Calculated properties

Within HSE06 on r2SCAN geometries, an O atom (bonded to 3 In and 1 Zn; 2.99 Å from the defect) at interstitial H (charge +1; as a hydroxyl; nearest metals Zn at 2.2 Å, Zn at 2.4 Å, Zn at 2.7 Å, In at 2.7 Å and In at 2.9 Å) in amorphous InGaZnO₄ (remark: such values missed their lab check; a learned potential made the glass) is found to have a ¹⁷O quadrupole coupling C_Q (eQV_zz/h) of -2.91 MHz.